1. sodium hexachloroniobate (P2₁): r2SCAN+rVV10 total magnetic moment per atom 0.00 Bohr magnetons per atom
2. OsTeSe (Pca2₁): r²SCAN total magnetic moment per atom 0.00 Bohr magnetons per atom
3. PbBiO2Br (Cmcm): vdW-DF3-opt2 total magnetic moment per atom 0.00 Bohr magnetons per atom
4. LaFeO3 (Im-3): r2SCAN+U total magnetic moment per atom 0.00 Bohr magnetons per atom; vs observed: LaFeO3 (orthorhombic perovskite, Pnma): saturation moment per atom 0.0088 μB (single crystal, in a saturating field, weak ferromagnetic moment of canted antiferromagnet, bulk)
5. BaPb₂F₆ (I4/mmm): HSEsol total magnetic moment per atom 0.00 Bohr magnetons per atom
6. Cu2InGaSe4 (I-4): r2SCAN+rVV10 total magnetic moment per atom 0.00 Bohr magnetons per atom
7. Ag₂PdO₂ (Immm): r²SCAN total magnetic moment per atom 0.00 Bohr magnetons per atom
8. KLi₂NbO₄ (P6₃cm): r2SCANh total magnetic moment per atom 0.00 Bohr magnetons per atom
9. Sr₂SeBr₂ (P3̄m1): r2SCAN+rVV10 total magnetic moment per atom 0.00 Bohr magnetons per atom
10. MnPd₂O₆ (P2/m): r2SCAN+U (remark: the magnetic order is undecided) total magnetic moment per atom 0.33 Bohr magnetons per atom
11. Tl₂Cu₂HfSe₄ (C2/m): r2SCAN+rVV10 total magnetic moment per atom 0.00 Bohr magnetons per atom
12. AgCuIBr (R3m): r2SCAN+rVV10 total magnetic moment per atom 0.00 Bohr magnetons per atom
13. KPdIO₅ (Imma): r2SCAN+rVV10 total magnetic moment per atom 0.00 Bohr magnetons per atom
14. KCo₂F₇ (C2/m): r2SCAN+U total magnetic moment per atom 0.00 Bohr magnetons per atom
15. NiMnS₂ (Pnnm): r²SCAN total magnetic moment per atom 0.00 Bohr magnetons per atom
16. sodium zinc antimonide (P4/nmm): HSEsol total magnetic moment per atom 0.00 Bohr magnetons per atom
17. MgNi₂Cl₆ (Fdd2): r2SCAN+U total magnetic moment per atom 0.44 Bohr magnetons per atom
18. CuMnF4 (P-1): r2SCAN+rVV10 total magnetic moment per atom 0.00 Bohr magnetons per atom
19. V4Os2BeSi (Pm): r²SCAN total magnetic moment per atom 0.00 Bohr magnetons per atom
20. Ruddlesden-Popper Sr₂ZrO₄: r2SCAN+rVV10 total magnetic moment per atom 0.00 Bohr magnetons per atom
21. Ce₂Ni₂₁B₆ (Fm3̄m): r²SCAN total magnetic moment per atom 0.00 Bohr magnetons per atom
22. Lu2Ti2BS3 (P-3m1): PBE total magnetic moment per atom 0.00 Bohr magnetons per atom
23. RbCdHfF₇ (Cmcm): r²SCAN total magnetic moment per atom 0.00 Bohr magnetons per atom
24. Li₃Ag₃F₁₃ (P1̄): r²SCAN total magnetic moment per atom 0.05 Bohr magnetons per atom